With PBE, we obtain for La2Cr2In (space group Pbam) a formation energy of 0.1 eV/atom.
Calculations on orthorhombic Pd2AuAgLi2O4 (space group Pmm2) (-1% biaxial strain in the (100) plane) with PBE yield a lattice constant a of 3.025 Å, a lattice constant b of 4.398 Å, a lattice constant c of 19.06 Å, a density of 7.799 g/cm³, a mean distance to the nearest neighbour of 2.072 Å and a shortest distance from Ag to its first shell of neighbours of 2.221 Å.
Calculations on rhombohedral CuIr (space group R-3m) with revTPSS yield a density of states within about 0.2 eV of the Fermi level of 1.168 states/eV per atom and a mean Fermi velocity of 3.713 10⁵ m/s.
With PET-MAD-S 1.6 (machine-learned potential), we obtain for monoclinic InSc5N6 (space group C2/m) a formation energy of -1.8 eV/atom.
Calculations on cubic WO3 (space group Pm-3m) (+2.4% biaxial strain in the (001) plane) with r2SCAN (remark: without LO-TO splitting) yield a highest zone-center phonon of 577 cm-1.
With PBEsol, we obtain for rhombohedral MgSiPAs (space group R3m) (+1.5% biaxial strain in the (0001) plane) a density of states within about 0.2 eV of the Fermi level of 0.362 states/eV per atom, a mean Fermi velocity of 3.194 10⁵ m/s, an energy relative to the unstrained cell of 2.875 meV/atom and a mean in-plane stress, positive in tension of 1.351 GPa.
Calculations on trigonal MoWS2Se2 (space group P3m1) with GFN1-xTB (tight binding) yield a volume of 18 Å³/atom.
With r²SCAN+rVV10, we obtain for hexagonal Mg2SbBr (space group P-6m2) a calculated band gap of 0.6 eV.
Calculations on rhombohedral GaInO3 (space group R-3) (at 4 GPa) with PBEsol yield an electron effective mass of 0.19 m_e.
With r2SCAN, we obtain for cubic Hf2SrPbO6 (space group Fm-3m) (remark: doubtful: it includes the strain energy of another functional's geometry) an energy relative to the P4/mmm structure of -1.08 meV/atom.
With PBEsol, we obtain for orthorhombic ZnMgSeTe (space group Pmm2) (+1.5% biaxial strain in the (001) plane) a lattice constant a of 4.273 Å, a lattice constant b of 4.340 Å, a lattice constant c of 5.934 Å, a density of 4.470 g/cm³, a mean distance to the nearest neighbour of 2.556 Å and a shortest distance from Se to its first shell of neighbours of 2.511 Å.
Calculations on hexagonal ReMoW2S8 (space group P-6m2) (at 2 GPa) with rSCAN yield a density of states within about 0.4 eV of the Fermi level of 0.275 states/eV per atom.